formula, space group, system, theory, "static ω_min in the supercell (SCPH, ML potential, T = 300 K) [cm⁻¹]", "static frequency of the softest cell-doubling mode at 300 K (SCPH, machine-learned potential) [cm⁻¹]", anharmonicity measure σ including zero-point motion at 300 K from SCPH with a machine-learned potential, SCPH phonon free energy at 300 K using a machine learning interatomic potential [meV per atom], minimum T with no imaginary phonon modes (SCPH + MLIP) [K], anharmonicity score at 300 K for classical nuclei from SCPH with an ML potential
Fr2IBr5, R-3m, temperature: 300, "PET-MAD, anharmonic (SCPH), on a structure that the potential relaxed and DFT didn't", 13, 13, 0.33, -91.1, 0.0, 0.33